DFT results

compound & space group & case & functional & remark & result \\
\hline
CGe$_3$Si$_4$ & Cm, No. 8 & - & r2SCAN+SOC & - & D(E) averaged from about 0.4 eV below to about 0.4 eV above E$_F$ 0.060 states/eV per atom \\
ordered Zr$_{0.5}$Ti$_{0.5}$Au$_4$ & P4/m, No. 83 & - & HISS+SOC & - & D(E) averaged from about 0.4 eV below to about 0.4 eV above E$_F$ 0.325 states/eV per atom; enthalpy of mixing ΔH$_{mix}$ from the I4/m end members TiAu$_4$ and ZrAu$_4$ 1.965 meV per atom \\
Ca$_3$CuMnO$_5$ & Imm2, No. 44 & - & AM05 & - & D(E) averaged from about 0.4 eV below to about 0.4 eV above E$_F$ 0.193 states/eV per atom; spin polarization ratio near the Fermi energy -18.46 %; largest single-site spin moment (m$_{max}$) 3.050 Bohr magnetons \\
Rh$_3$Sn & Fmmm, No. 69 & - & HSE06 & - & D(E) averaged from about 0.4 eV below to about 0.4 eV above E$_F$ 0.773 states/eV per atom \\
A15 IrNb$_3$ & - & - & PBEsol & - & D(E) averaged from about 0.4 eV below to about 0.4 eV above E$_F$ 0.767 states/eV per atom; G$_{Hill}$ 108.2 GPa; Young's modulus E in the Hill approximation 282.0 GPa; C11 452.4 GPa; C12 133.0 GPa; C44 82.92 GPa \\
V$_2$W & P$\bar{3}$m1, No. 164 & - & HISS & - & D(E) averaged from about 0.4 eV below to about 0.4 eV above E$_F$ 0.688 states/eV per atom \\
SiTaTi & I4/mmm, No. 139 & - & HSE06 & - & D(E) averaged from about 0.4 eV below to about 0.4 eV above E$_F$ 0.422 states/eV per atom; ω$_{max}$(Γ) of the simulation cell 394.9 cm-1 \\
Nb10FeCo & I4/mmm & - & WC & - & D(E) averaged from about 0.4 eV below to about 0.4 eV above E$_F$ 1.099 states/eV per atom; spin polarization ratio near the Fermi energy 5.04 %; largest single-site spin moment (m$_{max}$) 1.111 Bohr magnetons \\
Mo3As2P & P-62c & - & WC & - & D(E) averaged from about 0.4 eV below to about 0.4 eV above E$_F$ 0.456 states/eV per atom \\
BaCaSb & P4/nmm, No. 129 & - & LDA & doubtful: the average over energy may be far from the value at the Fermi level itself, and can even change the other way & D(E) averaged from about 0.4 eV below to about 0.4 eV above E$_F$ 1.168 states/eV per atom \\
ReTi$_2$V$_9$ & Cmmm, No. 65 & - & PBEsol & - & D(E) averaged from about 0.4 eV below to about 0.4 eV above E$_F$ 1.459 states/eV per atom; G$_{Hill}$ 41.27 GPa; Young's modulus E in the Hill approximation 115.5 GPa; ω$_{max}$(Γ) of the simulation cell 275.2 cm-1; enthalpy of mixing ΔH$_{mix}$ from the P4/mmm end members V$_3$Re and V$_3$Ti -2.382 meV per atom; Hill-averaged Poisson ratio 0.400 \\
Al$_2$Co$_3$Nb & P4/mmm, No. 123 & - & optB88-vdW & - & D(E) averaged from about 0.4 eV below to about 0.4 eV above E$_F$ 0.611 states/eV per atom \\
Mo$_3$TaTi$_2$ & Pm, No. 6 & - & r²SCAN & - & D(E) averaged from about 0.4 eV below to about 0.4 eV above E$_F$ 0.864 states/eV per atom; ω$_{max}$(Γ) of the simulation cell 278.8 cm-1 \\
AlRhRuTi & Imm2, No. 44 & - & optB88-vdW & - & D(E) averaged from about 0.4 eV below to about 0.4 eV above E$_F$ 0.158 states/eV per atom \\
ordered Zr$_{0.75}$Ti$_{0.25}$Se$_2$ & R$\bar{3}$m, No. 166 & - & rVV10 & doubtful & D(E) averaged from about 0.4 eV below to about 0.4 eV above E$_F$ 0.201 states/eV per atom \\
B$_3$CHf$_2$Zr$_4$ & C2, No. 5 & - & r²SCAN & - & D(E) averaged from about 0.4 eV below to about 0.4 eV above E$_F$ 0.533 states/eV per atom; ω$_{max}$(Γ) of the simulation cell 586.4 cm-1; enthalpy of mixing ΔH$_{mix}$ from the Immm end members HfZr$_2$C$_2$ and HfZr$_2$B$_2$ -2.295 meV per atom \\
Ag$_4$LaMg$_2$Sr$_5$ & I4/mmm, No. 139 & - & PBEsol+SOC & - & D(E) averaged from about 0.4 eV below to about 0.4 eV above E$_F$ 0.781 states/eV per atom \\
Mo$_2$S$_8$TaW & P3m1, No. 156 & +0.5% (0001) biaxial strain & rVV10 & - & D(E) averaged from about 0.4 eV below to about 0.4 eV above E$_F$ 0.192 states/eV per atom; strain energy E$_s$ 0.717 meV per atom; half-trace of the in-plane stress tensor (compression negative) 1.259 GPa \\
ordered Sn$_{3.5}$Si$_{2.5}$C & R3m, No. 160 & - & r²SCAN & - & D(E) averaged from about 0.4 eV below to about 0.4 eV above E$_F$ 0.271 states/eV per atom \\
La2Pt4Zn3Ag & C222 & - & PBEsol & - & D(E) averaged from about 0.4 eV below to about 0.4 eV above E$_F$ 0.432 states/eV per atom; G$_{Hill}$ 23.50 GPa; Young's modulus E in the Hill approximation 66.08 GPa; ω$_{max}$(Γ) of the simulation cell 200.4 cm-1; enthalpy of mixing ΔH$_{mix}$ from the I4/mmm end members LaPt$_2$Zn$_2$ and LaPt$_2$Ag$_2$ 2.584 meV per atom; Hill-averaged Poisson ratio 0.406 \\
Hf$_6$MoSi$_4$V & C2/m, No. 12 & - & optB88-vdW & doubtful: the average over energy may be far from the value at the Fermi level itself, and can even change the other way & D(E) averaged from about 0.4 eV below to about 0.4 eV above E$_F$ 0.640 states/eV per atom \\
CdInMn & Pmmm, No. 47 & keeping the MnInAl lattice & r²SCAN & - & D(E) averaged from about 0.4 eV below to about 0.4 eV above E$_F$ 0.490 states/eV per atom; ω$_{max}$(Γ) of the simulation cell 282.5 cm-1; largest single-site spin moment (m$_{max}$) 3.571 Bohr magnetons \\
ordered Ba$_{0.25}$Sr$_{0.75}$ZnIn & Pm, No. 6 & - & r²SCAN & - & D(E) averaged from about 0.4 eV below to about 0.4 eV above E$_F$ 0.504 states/eV per atom \\
LaYSc2Sb2 & Imma & - & PBEsol & - & D(E) averaged from about 0.4 eV below to about 0.4 eV above E$_F$ 1.056 states/eV per atom; G$_{Hill}$ 38.41 GPa; Young's modulus E in the Hill approximation 97.75 GPa; ω$_{max}$(Γ) of the simulation cell 244.4 cm-1; enthalpy of mixing ΔH$_{mix}$ from the P4/nmm end members YScSb and LaScSb 16.13 meV per atom; Hill-averaged Poisson ratio 0.273 \\
NbVB4 & Pmmm & 1 + 1 superlattice & LDA & - & D(E) averaged from about 0.4 eV below to about 0.4 eV above E$_F$ 0.419 states/eV per atom \\
Cu$_3$Ta & P4/mmm, No. 123 & keeping the FeCu$_3$ lattice & LDA & - & D(E) averaged from about 0.4 eV below to about 0.4 eV above E$_F$ 1.303 states/eV per atom \\
FeCoSn2Si2 & C2 & - & r2SCAN-L & - & D(E) averaged from about 0.4 eV below to about 0.4 eV above E$_F$ 0.693 states/eV per atom \\
Mg2MnHf3Ir6 & Immm & - & r²SCAN & - & D(E) averaged from about 0.4 eV below to about 0.4 eV above E$_F$ 0.228 states/eV per atom; spin polarization ratio near the Fermi energy 27.81 %; largest single-site spin moment (m$_{max}$) 4.185 Bohr magnetons \\
ordered Ba$_{1.5}$Sr$_{0.5}$CoPdN & Fmmm, No. 69 & - & SG4 & - & D(E) averaged from about 0.4 eV below to about 0.4 eV above E$_F$ 0.492 states/eV per atom \\
CaNi$_4$O$_6$S$_2$ & P$\bar{3}$m1, No. 164 & - & r²SCAN & - & D(E) averaged from about 0.4 eV below to about 0.4 eV above E$_F$ 0.310 states/eV per atom; spin polarization ratio near the Fermi energy 94.73 %; ω$_{max}$(Γ) of the simulation cell 607.1 cm-1; largest single-site spin moment (m$_{max}$) 0.686 Bohr magnetons \\
Ge$_2$SnTa$_3$ & P3m1, No. 156 & - & HLE17 & - & D(E) averaged from about 0.4 eV below to about 0.4 eV above E$_F$ 0.711 states/eV per atom \\
Y6SbAs3Se2 & C2 & - & r²SCAN & - & D(E) averaged from about 0.4 eV below to about 0.4 eV above E$_F$ 0.286 states/eV per atom \\